Computed values

| Crystal | Space group | Case | Method | Remark | Result |
|---|---|---|---|---|---|
| a-InGaZnO4 (6.9 OH/nm²) | - | reaction O-H* + Hf(NMe2)4 → O-Hf(NMe2)3* + HNMe2 (Hf(NMe2)4 = tetrakis(dimethylamido)hafnium) at a full inhibitor layer of (dimethylamino)trimethylsilane (bound by SiMe3(NMe2) + H* → SiC3H9* + C2H7N; 3.4 per nm²), less one molecule per cell,, 1.16 nm² cell, gas at 10 Pa | transition-state theory on HSE06-D3(BJ)//r2SCAN+rVV10 | not checked against measurements; one patch of a glass that a learned potential made; the slab has a lower form; with estimated vibrations | lg(r_net / s⁻¹) per site, competing pathways excluded, T = 150 °C -10.5; lg(r_net / s⁻¹) per site, competing pathways excluded, T = 250 °C -9.7; lg(r_net / s⁻¹) per site, competing pathways excluded, T = 350 °C -9.2 |
| Al3Ir | P63/mmc | r2SCAN structure | LAK + Boltzmann transport with a constant relaxation time | the same calculation in r2SCAN missed its lab check on Hall coefficients for a constant mean free path; a component's sign depends on the scattering that is assumed | ordinary RH at 295 K (H ∥ a, low-field limit, negative if electron-like) 10.2 ×10⁻¹⁰ m³/C; ordinary weak-field Hall coefficient at 295 K with the field along the c axis (negative for electron-like carriers) 21.9 ×10⁻¹⁰ m³/C; orientationally averaged weak-field ordinary Hall coefficient at 295 K 14.1 ×10⁻¹⁰ m³/C |
| bare Si(100), with buckled dimers (p(2×2)) | - | F atom (in C2F3O2; bonded to C; one of 3 alike) of reacted CF3COOH (split into C2F3O2 (on Si) and H (on Si)), coverage 0.85 per nm² | r2SCAN+rVV10 | other products may be lower | F–C bond length 1.34 Å; perpendicular height above the outermost heavy atom of the adsorbate-free substrate 2.5 Å |
| free pair of neutral zinc and ruthenium atoms | - | lowest electronic state found, relative to the separate atoms | scalar-relativistic ωB97M-V | not checked against measurements | pair interaction energy at an interatomic distance of 0.7 Å 590.3 eV; pair interaction energy at an interatomic distance of 0.8 Å 347.5 eV; pair interaction energy at an interatomic distance of 0.9 Å 214.0 eV; pair interaction energy at an interatomic distance of 1 Å 134.4 eV; pair interaction energy at an interatomic distance of 1.1 Å 84.93 eV; pair interaction energy at an interatomic distance of 1.2 Å 54.01 eV |
| InP | F-43m | Mg on In's site at the coherent twin boundary on (111), a rotation twin, charge -1 | r2SCAN (VASP) | not checked against measurements; uncertain by about 0.005 eV from the potential step across the fault | dopant segregation energy at the site closest to the fault plane, taken from the side of the polar fault with the lower dopant energy, negative values meaning segregation is favored 0.000 eV; dopant segregation energy at the most favorable site near the fault, taken from the side of the polar fault with the lower dopant energy, negative values meaning segregation is favored -0.002 eV |
| fluorinated (-111) face of monoclinic-phase HfO2 carrying 18.3 fluorine atoms per square nanometer | - | F atom (bonded to Hf of the surface) of reacted F2 (split into 2 × F (on Hf)), coverage 0.76 per nm² | r2SCAN on r2SCAN+rVV10 geometries | the surface is metastable, as it has a lower form; other products may be lower | net Bader charge of the fluorine atom in the ground state -0.68 e; Bader charge of F with the core hole (hole charge included) 0.04 e; extra electrons in the adsorbate's Bader volumes with the core hole relative to the ground state (overestimate of charge transfer) 0.30 |
| a-TiO2 (4.1 OH/nm²) | - | reaction O-H* + MoCl5 → O-MoCl4* + HCl, 1.46 nm² cell, gas at 10 Pa | transition-state theory on rev-vdW-DF2//r2SCAN+rVV10 | this method missed its lab check on sticking probabilities; one patch of a glass that a learned potential made; with estimated vibrations | base-10 logarithm of the reverse rate coefficient in s⁻¹ at 250 °C 4.6; log10 γ (γ = reaction probability per collision) at 250 °C -0.3 |
| gaseous Ge(OH)4 | - | name: tetrahydroxygermane | PBE0-D3(BJ)//ωB97X-D3(BJ) | not checked against measurements | first vertical ionization energy 11.41 eV; adiabatic ionisation energy 10.71 eV; adiabatic electron affinity (EA_a) 0.02 eV; first VDE of the corresponding monoanion 2.13 eV |
| 4H-SiC | P63mc | Ge on Si's site, 4H polytype, charge 0, on the Si site with 4 C at 1.89 to 1.90 Å, atom: Si with 4 C at 1.87 to 1.90 Å, 3.1 Å from the defect | HSE06 ΔSCF on r2SCAN geometries | such values missed their lab check; the frozen core may make Si's shifts 10 to 20% too large | Si 2p binding energy shift with respect to the corresponding site in the pristine bulk -0.03 eV; Si 2p XPS chemical shift vs. the mean of all silicon sites in the defect-free crystal -0.01 eV |
| H atom in an interstitial position near the boundary between orthorhombic Hf0.5Zr0.5O2(100) and amorphous Al2O3 | - | 2.5 Å into the amorphous Al2O3 from interface 2, bonded to 1 O at charge +1, bonded to 2 Al at charge -1 | DFT (r2SCAN) | one site in one model; the same calculation in HSE06 missed its lab check | thermodynamic transition level (+1/-1) with respect to the valence band maximum of orthorhombic Hf0.5Zr0.5O2 3.08 eV |
| fluorine incorporated in place of oxygen in an amorphous In-Ga-O network (In-to-Ga ratio of 3 to 1) | - | charge +1, as a fluoride ion, with F bonded to Ga at 1.98 Å, In at 2.15 Å | DFT (r2SCAN) | a learned potential made the glass | highest harmonic LVM wavenumber of the defect in a rigid host 360 cm-1; atoms-in-molecules (AIM) charge on that fluorine atom -0.79 e |
| CoSi2 | Fm-3m, No. 225 | randomly distributed substitutional Si on Co sites, 5.8 per 100 lattice sites, or 17% of the Co sites | LDA on PBEsol geometries | - | density of states at the Fermi level 0.29 states/(eV atom) |
| zinc-blende GaSb | F-43m | C on Ga's site, charge +1, no free-carrier scattering, 1e20 defects/cm³ | HSE06 (partly with r2SCAN force constants) + T-matrix and Boltzmann transport | the same calculation in r2SCAN missed its lab check on dopants that give free carriers; the defect's scattering is probably a little low | κ_lat at 300 K with the defect modeled as a pure force-constant perturbation 29.8 W/(m K) |
| gas-phase reaction BiMe2F → BiMe2 + F | - | - | PBE0-D3(BJ) | not checked against measurements | bond dissociation energy at 298 K (as an enthalpy) 410.8 kJ/mol; reaction entropy at 298 K and 1 bar 129 J/(mol K) |
| Al | Fm-3m, No. 225 | substitutional-interstitial Cu-B pair (Cu on the Al site), 108-site supercell, 4.41 Å apart, sharing 1 host neighbour, B beside 6 Al | RPBE on rescaled r2SCAN geometries | not checked against measurements; takes r2SCAN's k-mesh correction, which is too large for this functional; may not be converged with the k-mesh | E_bind (> 0 attractive, < 0 repulsive) 0.027 eV |
| an isolated pair of neutral Au atoms | - | lowest electronic state found, relative to the separate atoms | scalar-relativistic Hartree-Fock | not checked against measurements | pair interaction energy at an interatomic distance of 0.45 Å 8163.2 eV; pair interaction energy at an interatomic distance of 0.5 Å 5654.1 eV; pair interaction energy at an interatomic distance of 0.6 Å 2937.1 eV; pair interaction energy at an interatomic distance of 0.7 Å 1645.4 eV; pair interaction energy at an interatomic distance of 0.8 Å 961.8 eV; pair interaction energy at an interatomic distance of 0.9 Å 581.4 eV |
| CNH2 adsorbed on Si-terminated TiSi(210) (axes b < c < a) | - | - | rev-vdW-DF2 | this method missed its lab check | formation energy referenced to gas-phase CH4, NH3 and H2 1.22 eV |
| the reaction SiHF3* → SiF3* + H* on Si-terminated tetragonal WSi2(112) | - | - | rev-vdW-DF2 | - | dTS(Si-H), breaking bond 1.61 Å; transition-state imaginary-mode wavenumber with immobile slab atoms, sign dropped 168 cm-1; net Bader charge of the adsorbate at the transition state -0.28 e; change in forward activation energy on including zero-point energy -0.08 eV |
| aqueous cleavage of the Ge-F bond of [GeF5-F]²⁻ by OH⁻ | - | 3 further explicit waters, etchant at 1 mol/L, dissociative path | LC-ωPBE-D3(BJ)/SMD//B3LYP-D4 | this method missed its lab check; continuum solvation is poor at so high a charge | ΔGRC relative to isolated reactants (T = 25 °C) 38.2 kJ/mol; ΔG(intermediate) vs. separated reactants (bond broken, site left vacant, 25 °C) 137.4 kJ/mol; relative Gibbs energy of the post-reaction complex (25 °C, separated reactants as zero) 2.6 kJ/mol |
| monoclinic (P21/c) Hf0.5Zr0.5O2 with La on 6.25% of the cation sites and compensating vacancies on 1.56% of the O sites | - | clamped to the polar phase's (001) plane at -2% biaxial strain, in its own lowest orientation, one quasi-random Hf15Zr15La2O63 cell | HSE06 on r2SCAN+rVV10 geometries | not checked against measurements | energy relative to the polar orthorhombic Pca2_1 film -22.3 meV per formula unit |
| one Ru atom adsorbed on Cu(100) containing 25 at.% Ru in the topmost layer | - | - | RPBE | not checked against measurements; the slab's magnetism may be an artefact; the added element's arrangement is assumed | exchange diffusion barrier with a surface atom 0.372 eV |
| Br-substituted, initially bare wurtzite ZnO(10-10) (4.5 O nm⁻² removed, 2 Br added per O removed) | - | removal of one surface atom as ZnBr2(g), 1.34 nm² cell | HSE06//r2SCAN+rVV10 | not checked against measurements; a rebuilt layer, which a real surface needn't reach; an upper bound | energy cost of removal at the easiest site found, with any ligands abstracted from the surface 1.48 eV |
| SiH2SiH2 adsorbed on Si-terminated MnP-type RhSi(011) (axes b < a < c) | - | - | rev-vdW-DF2 | some starts fell apart, so it may be short-lived | net charge of the adsorbed species by Bader analysis 0.41 e; ΔΦ upon adsorption (1 adsorbate per 1.58 nm²) -0.14 eV; maximum harmonic vibrational wavenumber of the adsorbate 2095 cm-1 |
| a-SiO2 (4.1 OH/nm²) | - | reaction O-H* + RuO4 → O-RuO3(OH)* at a full inhibitor layer of HCOOH (bound by HCOOH + OH* → CHO2* + H2O; 4.1 per nm²), less one molecule per cell,, 1.45 nm² cell | r2SCAN+rVV10 | not checked against measurements; one patch of a glass that a learned potential made; the slab has a lower form | transition-state energy relative to the separated reactants 0.95 eV; activation barrier from the adsorbed state 1.67 eV; transition-state destabilization by the inhibitor (positive if raised), inhibited minus uninhibited surface at their respective best sites 0.31 eV; ΔEr for forming the adsorbed products from the non-interacting reactants 0.77 eV |